Simulation summary

SrTe2 (#15) by MACE-MPA-0 (machine-learned potential) (remark: doubtful) -> V/N 36.8 A^3/atom
Co3Si(1 0 0) (#139), t_film = 3.5 Å by PBEsol -> magnetic moment 1.07 μB/atom
Sr2Pt4AlSi3 (#115), neutral V_Pt defect (site 1 of 3), 30-site supercell, all Δμ = 0 relative to the elemental phases by PET-OMat-S (machine-learned potential) -> formation energy 1.86 eV
elemental phosphorus (#164) by LDA (VWN) -> N(E) within ~0.2 eV of E_F 0.207 states/eV per atom, ⟨v_F⟩ 6.840 10⁵ m/s
HfGe(0 0 1) (#63), t_film = 9.6 Å by HSE06 -> vacuum work function 3.54 eV
ZrSnS3Se (#31) by r²SCAN+D3(BJ)-ATM -> harmonic mean of the directional hole effective masses 1.017 m_e
Cs4PtO4, film with its surfaces parallel to the (010) planes, about 13 Å thick, orientation given in the ordered crystal's axes, with selenium in place of the outermost oxygen by PBEsol (remark: doubtful: the gap is so narrow that the bands may be crossed or inverted) -> calculated smallest direct gap 0.044 eV
Ag5Ge2O6 (#162), neutral Ge_Ag defect (10-fold site), 39-site supercell, all Δμ = 0 relative to the elemental phases by PBEsol -> formation energy -0.61 eV
Ca2IrPt3Al4 (#21), Sn_Al defect (site 1 of 3), 1-in-12 replacement by HSE06 -> N(E) within ~0.4 eV of E_F 0.321 states/eV per atom
silicon monoarsenide, neutral V_Si defect (site 2 of 3) in a sheet, 36 atoms/cell by r²SCAN -> electron affinity (EA) 4.72 eV
RuRh5Al6 (#71), Sn_Al defect (next to 6 Rh and 2 Ru), 1-in-12 replacement by PBEsol (remark: doubtful) -> N(E) within ~0.4 eV of E_F 0.283 states/eV per atom
LaCr2P2 (#139) by PET-OMat-S (machine-learned potential) -> V/N 17.4 A^3/atom
CsCl-type potassium fluoride by HSE06 -> calculated energy band gap 8.57 eV [expt.: KF (rocksalt, Fm-3m): band gap = 10.9 eV (80 K, direct, Γ15(3/2)-Γ1 interband threshold, optical absorption)]
TlSe-type InGaSe2 (I4/mcm), (100) surface, 4.1 Å film by HSE06 -> calculated energy band gap 0.36 eV
InAl4AsSb4 (#44) by r²SCAN -> electron effective mass 0.19 m_e
Ga2Al3As4Sb (#44), neutral F_i defect, 30-site supercell, all Δμ = 0 relative to the elemental phases by r²SCAN -> formation energy -3.01 eV